Task: estimate the hybrid DFT (HSE06) result for the W adatom on freestanding monolayer 2H-WS₂ under 2% biaxial tensile strain (remark: a charge is only barely stable).
Answer: most stable charge with Fermi level in mid gap 0.00 e, highest stable charge 1 e and lowest stable charge -1 e

Q: What does r²SCAN+rVV10 give for S on Mo's site in free-standing monolayer MoS2 (2H) under 2% biaxial compression?
A: The most stable charge with Fermi level in mid gap is 0.00 e.

Task: estimate the r²SCAN+rVV10 result for a vacancy of Se beside a vacancy of Se in the same plane in free-standing monolayer 1T-PtSe2.
Answer: most stable charge with Fermi level in mid gap 0.00 e

Task: estimate the r²SCAN+rVV10 result for SH-for-Te substitution in a suspended 2H-MoTe₂ monolayer.
Answer: most stable charge with Fermi level in mid gap 1 e

Task: estimate the r²SCAN+rVV10 result for phosphorus adatom on free-standing monolayer hexagonal BN.
Answer: most stable charge with Fermi level in mid gap 0.00 e

Q: What does r²SCAN+rVV10 give for Al_W point defect in suspended monolayer 2H-WSe₂?
A: The most stable charge with Fermi level in mid gap is 0.00 e.

Q: What does r²SCAN+rVV10 give for Ti_Mo with adjacent adsorbed H in monolayer 2H-MoSe₂ without substrate?
A: The most stable charge with Fermi level in mid gap is -1 e.

Task: estimate the r²SCAN+rVV10 result for Fe adatom on free-standing monolayer phosphorene.
Answer: most stable charge with Fermi level in mid gap 0.00 e

Q: What does dielectric-dependent range-separated hybrid r²SCAN give for isolated Al adatom on an unsupported 1T-ZrS₂ monolayer (remark: a further charge may be stable)?
A: The most stable charge with Fermi level in mid gap is 2 e, the highest stable charge is 2 e and the lowest stable charge is 0.00 e.

Q: What does r²SCAN+rVV10 give for F on S's site in free-standing monolayer 1T-HfS2?
A: The most stable charge with Fermi level in mid gap is 1 e.

Task: estimate the dielectric-dependent range-separated hybrid r²SCAN result for an intralayer Se interstitial in free-standing monolayer GaSe (remark: a charge is only barely stable).
Answer: most stable charge with Fermi level in mid gap 0.00 e, highest stable charge 1 e and lowest stable charge -2 e

Task: estimate the dielectric-dependent range-separated hybrid r²SCAN result for F_ad on free-standing ML GaS.
Answer: most stable charge with Fermi level in mid gap 0.00 e, highest stable charge 1 e and lowest stable charge -1 e

Q: What does hybrid DFT (HSE06) give for chlorine atom replacing selenium in a free-standing 1T-SnSe₂ monolayer?
A: The most stable charge with Fermi level in mid gap is 1 e, the highest stable charge is 1 e and the lowest stable charge is 0.00 e.

Q: What does dielectric-dependent range-separated hybrid r²SCAN give for Ir_Pd substitutional impurity in unsupported 2D penta-PdS₂?
A: The most stable charge with Fermi level in mid gap is 0.00 e, the highest stable charge is 1 e and the lowest stable charge is -1 e.